Computed values

MgK2S2 (Ibam) was studied in DFT-r2SCAN, where its calculated band-gap energy equals 3.5 eV.

Within r²SCAN+rVV10, BaTa10W12As4 (P4/mmm) is found to have a total magnetic moment per atom of 0.0 Bohr magnetons per atom.

Mg6SbAsN2 (Fm-3m) was studied in r²SCAN+rVV10, where its bulk modulus B equals 92 GPa.

Within DFT-HSE06, SrCaAlTaO6 (R3) is found to have a calculated direct gap E_g^dir of 5.59 eV and a calculated energy gap including spin-orbit interaction of 5.47 eV.

Within the study of adsorption in HSE06 (starting from r²SCAN's structures), the Zn2Ru3Ta2(001) surface (I4/mmm) is found to have an O adsorption energy (HSE06) of 1.02 eV.

The (2-1-11) surface of Fe2Pd7 (P-31m) (slab: large) was studied in RPBE, where its ΔE_O (RPBE) equals 0.57 eV.

Within r²SCAN+rVV10, the IrYb3C4(111) surface (C2/m) is found to have an E_surf of 1.0 J m⁻².

Within r²SCAN+rVV10, ZnMgTe2 (I-42d) is found to have an enthalpy of formation of -0.8 eV/atom.

The (100) surface of YIr4B4 (P42/n) was studied in DFT-r2SCAN, where its r2SCAN molecular adsorption energy of CH4 equals -0.36 eV.

Zn2MgRb2Si2H10 (P-1) was studied in DFT-r2SCAN, where its calculated band-gap energy equals 3.8 eV.

the Ru3MnTi2Si2(001) surface (P-4m2) was studied in DFT-r2SCAN, where its E_surf equals 2.3 J m⁻².

Within the study of adsorption in BEEF-vdW (on RPBE's structures), the (001) surface of GaV2O4 (I41/amd) is found to have a BEEF-vdW ensemble uncertainty in the H adsorption energy of 0.24 eV.